a Ge dangling bond (backed by three Ge) near the interface of Al2O3 on Ge(001), 0.6 Å into the Ge from interface 2, the lower (001) face of Ge against Al2O3, total charge -1, reaction: Ge-H + H in a bond of the channel → bare Ge + H2 / HISS (remark: one path at one site in one model; the bonds that change differ from those named; not checked against measurements) / Ea,fwd: 0.84 eV
amorphous In-Ga mixed oxide with a molar In-to-Ga ratio of 2:1, In atom (bonded to 6 O; 2.75 Å from the defect) at interstitial H (charge +1; as a hydroxyl; nearest metals In at 2.5 Å, In at 2.7 Å, Ga at 2.7 Å, In at 2.7 Å and In at 2.9 Å) / r²SCAN (remark: not checked against measurements; a learned potential made the glass; without the cell's charged background, about 0.2 eV higher per unit of positive charge; with the core hole its sign may differ) / initial-state chemical shift of the In 1s binding energy from its mean in the defect-free film: 0.37 eV / In 1s binding energy shift without final-state effects, relative to the same atom in the absence of the defect: 0.36 eV
(101)-oriented α-cristobalite SiO₂ with a single-silanol surface concentration of 4.9 × 10¹⁴ cm⁻², I atom (bonded to Ta; one of 5 alike) of intact adsorbed TaI5, coverage 0.61 per nm² / HSE06 ΔSCF on r2SCAN+rVV10 geometries (remark: its lab check passed, but had no case like this) / binding energy Eb of the iodine 3d5/2 level with respect to the vacuum level of the surface without adsorbates (calibrated to one measured line): 625.30 eV
bare GaAs(110), O atom (in OH; bonded to H, and to Ga of the surface) of the adsorbed product of the step H2O → OH* + H* (H2O dissociates at a bond to H), coverage 0.74 per nm² / r2SCAN ΔSCF on r2SCAN+rVV10 geometries (remark: not checked against measurements; the product may have lower forms) / O 1s binding energy shift relative to O bonded to 2 H in gas-phase H₂O: -4.75 eV / initial-state term of ΔEB(O 1s) relative to O attached to 2 H in H₂O gas: -0.83 eV / final-state contribution to the O 1s core-level shift relative to O bonded to 2 H in gas-phase H₂O: -3.92 eV
OH⁻-mediated Si–N bond breaking in the Si(NH₂)₂F-NHSiH₃ cluster model of silicon nitride in water, 6 further explicit waters, etchant at 1 mol/L, associative path / PBE0-D3(BJ)/SMD//B3LYP-D4 (remark: this method missed its lab check; the change with temperature is unreliable; ωB97M-V's Si-N barriers are far below those from measured etch rates) / log10 of the per-bond transition state theory rate in s⁻¹ at 80 °C in 1 M etchant: 4.3
bare β-Si₃N₄ (0001) surface, C atom (bonded to 3 H and C; 3.3 Å above the adsorbate-free surface's top heavy atom; one of 5 alike) of intact adsorbed SiH2(NHtBu)2, coverage 0.67 per nm² / r2SCAN ΔSCF on r2SCAN+rVV10 geometries (remark: its lab check passed, but had no case like this; the surface is metastable, as it has a lower form; partly dissociated, with a bond stretched by over 18%; at best metastable, as a reacted form is lower) / binding energy Eb of the carbon 1s level with respect to the vacuum level of the surface without adsorbates (calibrated to one measured line): 290.54 eV
bare anatase TiO2(001), etch step COF2(g) → COF (on 1 O and 1 Ti) + F (on 1 Ti) (COF2 breaking its C-F bond), 1.28 nm² cell / HSE06-D3(BJ)//r2SCAN+rVV10 (remark: not checked against measurements; the adsorbed state is a chemically bound adduct; the path starts from an adduct; the surface is metastable, as it has a lower form) / energy of adsorption before the reaction step (negative if bound): -2.63 eV
Sc,H-codoped polar orthorhombic Hf₀.₅Zr₀.₅O₂ (Pca2₁) with Sc on 3.12% of cation sites and H on 1.56% of anion sites, stress-free, one quasi-random Zr16Hf15ScO63H cell, single domain, axis 1 the long one and 3 along the polarization as counted from fluorite / GGA-PBEsol (remark: not checked against measurements) / elastic constant C44: 84 GPa / elastic constant C55: 87 GPa / elastic constant C66: 124 GPa